First-principles data

With PBEsol on HSE06 geometries, we obtain for Cl_O-C_O in baddeleyite (zirconium dioxide) (charge -2, spin 1/2, on the O site with 4 Zr at a mean 2.21 Å and the O site with 3 Zr at a mean 2.09 Å, about C1 symmetry, nucleus: Cl with 3 Zr at 2.41 to 2.64 Å, 2 O at 2.63 to 2.69 Å and 1 C at 2.72 Å, part of the defect, 2.41 Å from the atom with the most spin) a ³⁵Cl quadrupole coupling constant of 11.8 MHz and a N↑ − N↓ in the atom's Voronoi cell of 0.014 electrons.